Simulation summary

Calculations on the reaction P(SiH3)3(g) + Cl* → P(SiH3)2* + SiH3Cl(g) (exchange with a surface group; the two bonds swap partners) at a surface Si atom on Cl-saturated Si(001)-(2×1) surface (in-plane supercell area of 2.36 nm²) with r2SCAN+rVV10 (remark: its k-points omit Γ, so the gap may be too wide) yield a highest occupied level of the slab (before the step, relative to vacuum) of -6.36 eV, a lowest unoccupied level of the slab (before the step, relative to vacuum) of -4.53 eV, a highest occupied level of the slab (after the step, with any gaseous product gone, relative to vacuum) of -6.19 eV and a lowest unoccupied level of the slab (after the step, with any gaseous product gone, relative to vacuum) of -4.37 eV. With r2SCAN+rVV10, we obtain for the etch step (*O)Si(OH)3 + H2O(g) + NH3(g) → *OH + NH3(g) + Si(OH)4(g) (H2O breaking the last Si-O back bond, with NH3 as the proton's relay; once the site has reacted with 2 H2O) on amorphous SiO2 surface bearing 4.1 OH per square nanometer (Si site with initial Si-O bond lengths of 1.60, 1.61, 1.63 and 1.64 Å, cleavage of the 1.63 Å bond, 1.45 nm² surface cell) (remark: one patch of a glass that a learned potential made; one site of one small amorphous model; the reference surface relaxed to a lower form; the surface is metastable, as it has a lower form) a highest occupied level of the slab (before the step, relative to vacuum) of -8.30 eV, a lowest unoccupied level of the slab (before the step, relative to vacuum) of -1.96 eV, a highest occupied level of the slab (after the step, with any gaseous product gone, relative to vacuum) of -8.41 eV and a lowest unoccupied level of the slab (after the step, with any gaseous product gone, relative to vacuum) of -2.19 eV. With r2SCAN+rVV10, we obtain for the etch step ClF3(g) → ClF (near the surface, with no covalent bond to it) + 2 F (each on 1 Ge) (ClF3 breaking its Cl-F bond) on bare Ge(111), with adatoms and rest atoms (2×2) (simulation cell of 1.66 nm²) (remark: its k-points omit Γ, so the gap may be too wide) a highest occupied level of the slab (before the step, relative to vacuum) of -4.79 eV and a lowest unoccupied level of the slab (before the step, relative to vacuum) of -4.20 eV. Calculations on the reaction O-H* + Ti(C5Me5)(OMe)3 → O-Ti(C5Me5)(OMe)2* + MeOH (first ligand exchange) on hydroxylated α-Al2O3(0001), with 15.3 bridging OH per nm² (in-plane supercell area of 1.37 nm²) with r2SCAN+rVV10 yield a highest occupied level of the slab (before the step, relative to vacuum) of -5.57 eV, a lowest unoccupied level of the slab (before the step, relative to vacuum) of -0.60 eV, a change in the cell's outward dipole (at the transition state, from the surface before the step) of 0.04 e Å and a Hirshfeld charge of the reacting H atom (at the transition state) of 0.09 e. Calculations on the reaction SnH2* → SnH* + H* (decomposition of an adsorbed fragment; the group's H moves to a surface Ge atom that is bonded to its site) bridging neighbouring atoms of two dimers in one row (Ge and Ge) on otherwise clean Si(001)-2×1 with a top layer of Ge (in-plane supercell area of 2.36 nm²) with r2SCAN+rVV10 (remark: its k-points omit Γ, so the gap may be too wide; the reference surface relaxed to a lower form) yield a highest occupied level of the slab (before the step, relative to vacuum) of -5.21 eV and a lowest unoccupied level of the slab (before the step, relative to vacuum) of -4.41 eV. Calculations on the reaction NH2* + H2S → SH* + NH3 (surface group's replacement) on amorphous Si3N4 with 4.3 NH2 and 4.3 NH per nm² (1.16 nm² cell) with r2SCAN+rVV10 (remark: one patch of a glass that a learned potential made) yield a highest occupied level of the slab (before the step, relative to vacuum) of -4.51 eV, a lowest unoccupied level of the slab (before the step, relative to vacuum) of -0.78 eV, a change in the cell's outward dipole (at the transition state, from the surface before the step) of -0.32 e Å and a Hirshfeld charge of the reacting Si atom (at the transition state) of 0.48 e. With r2SCAN+rVV10, we obtain for the etch step (*C)3Si• + Br2(g) → (*C)3SiBr + Br(g) (the dangling bond taking Br from Br2) on 4H-SiC(0001), with one H on each top Si atom (0.98 nm² cell) (remark: on the hexagonally stacked one of this polytype's two terraces) a highest occupied level of the slab (before the step, relative to vacuum) of -5.37 eV, a lowest unoccupied level of the slab (before the step, relative to vacuum) of -3.63 eV, a highest occupied level of the slab (after the step, with any gaseous product gone, relative to vacuum) of -6.27 eV and a lowest unoccupied level of the slab (after the step, with any gaseous product gone, relative to vacuum) of -3.45 eV. Calculations on the etch step *TiF + *O + HF(g) + H2O(g) → *TiF-F + *O-H + H2O(g), where F is shared with Ti (HF splitting its H-F bond over TiF and O, with H2O as the proton's relay) on anatase TiO2(101) with a fluorinated surface of 5.2 terminal and 5.2 bridging F per nm² (at a site with one Ti that starts bonded to O at 1.86, O at 1.93, O at 1.93, O at 1.96, O at 2.00 and F at 1.98 Å, 1.16 nm² cell) with r2SCAN+rVV10 yield a highest occupied level of the slab (before the step, relative to vacuum) of -9.68 eV, a lowest unoccupied level of the slab (before the step, relative to vacuum) of -6.75 eV, a highest occupied level of the slab (after the step, with any gaseous product gone, relative to vacuum) of -9.56 eV and a lowest unoccupied level of the slab (after the step, with any gaseous product gone, relative to vacuum) of -6.63 eV.